compound & symmetry & case & method & remark & result \\
\hline
Zn3Cd3SeSTe4 & Cm & - & MACE-MPA-0 (machine-learned potential) & - & volume 30.3 Å3/atom \\
UPt (11-20) surface & R-3m & 8.5 Å thick film & PBEsol+SOC & doubtful & surface energy per unit area 1.86 J/m2 \\
InGa4NAs4 & Cm & neutral Ga-site vacancy (site 3 of 4), simulation box of 30 atoms & AM05 & doubtful: the moment doesn't fit the electron count, so bands are partly filled on this k-mesh & M_tot per cell 0.556 μB; maximum site-projected spin moment 0.057 μB \\
VFe4Ga3 & I4/mmm & neutral Ga-on-Fe antisite defect, simulation box of 32 atoms & DFT (PBEsol) & - & density of states within about 0.4 eV of the Fermi energy 0.812 states/eV per atom; M_tot per cell 0.000 μB; maximum site-projected spin moment 0.000 μB \\
Fe4S2TeSe & P4mm & - & r2SCAN+D3(BJ) & - & density of states within about 0.4 eV of the Fermi energy 0.661 states/eV per atom; ΔE_mix vs. P4mm Fe2SSe and P4mm Fe2STe 0.629 meV atom⁻¹ \\
PbAt2 & P6_3mc & free-standing 2D crystal, 4-layer slab & mBEEF & - & IP 6.00 eV \\
Mg3Y3PdCuGa & P3 & neutral Ga-on-Mg antisite, 27-atom cell & HSE12s & - & density of states within about 0.4 eV of the Fermi energy 0.591 states/eV per atom \\
Ta2Mo3S5Se5 & Cm & - & r2SCAN+D3(BJ) & - & lattice constant a 12.62 angstrom; lattice parameter b 3.308 angstrom; c-axis length 14.74 angstrom; mass density 6.774 g cm⁻³; ⟨dNN⟩ 2.465 angstrom; cell angle beta (conventional cell) 106.2 deg \\
PbSnTe2 & - & (11-20) surface slab, approximately 9 Å thick, {110} in cubic notation & N12 & - & IP 4.20 eV \\
CsKIn2Pb2 & P4mm & neutral Cs-on-K antisite defect, simulation box of 24 atoms & hybrid DFT (HSE06) & doubtful & density of states within about 0.4 eV of the Fermi energy 0.164 states/eV per atom \\
RhPt2 & - & (001) surface slab, with a thickness of about 12 Å & DFT (r2SCAN) & - & density of states within about 0.2 eV of the Fermi energy 1.861 states/eV per atom \\
GeSi13 & P1 & neutral Ge-on-Si antisite defect (site 4 of 7), simulation box of 42 atoms & DD-PBE0 & - & theoretical largest Eg near the Fermi energy 0.954 eV; theoretical E_gap (HOMO-LUMO) 0.954 eV \\
HfTiNiSi2 & I-4m2 & Nb dopant on a Hf site, 1 out of 5 & DFT (r2SCAN) & - & lattice constant a 3.712 angstrom; c-axis length 10.98 angstrom; mean dopant–neighbour distance over the 16 closest atoms 3.128 angstrom; volume change per atom -0.605 % \\
Hf3TiIr12 & P4/mmm & neutral Ir-site vacancy (site 1 of 5), simulation box of 32 atoms & DFT (PBEsol) & - & density of states within about 0.4 eV of the Fermi energy 0.770 states/eV per atom \\
TiVMoCo (110) surface & F-43m & 6.3 Å thick film & DFT (r2SCAN) & - & ⟨dNN⟩ 2.508 angstrom; height difference between the highest and lowest nuclei in the film 4.347 angstrom; shortest interatomic distance 2.452 angstrom \\
Sc2NbZn (110) surface & P4/mmm & 8.7 Å thick film & hybrid DFT (HSE06) & - & E_vac − EF 3.80 eV \\